Sc$_{5}$In$_{2}$N$_{7}$ (I$\bar{4}$m2) by PET-OMat-S (machine-learned potential) → lowest optical phonon at the zone centre (negative if imaginary) 64.98 cm⁻¹
Al$_{2}$RhIr (P4/mmm), +2% biaxial strain in the (001) plane by PET-OMat-S (machine-learned potential) → lowest optical phonon at the zone centre (negative if imaginary) 113.6 cm⁻¹
Pd2Si (Fm-3m) by DFT-LDA → lowest optical phonon at the zone centre (negative if imaginary) 197.0 cm⁻¹
RuMoV$_{2}$ (Fm$\bar{3}$m), at 1.5 GPa by r2SCAN meta-GGA → lowest optical phonon at the zone centre (negative if imaginary) 203.3 cm⁻¹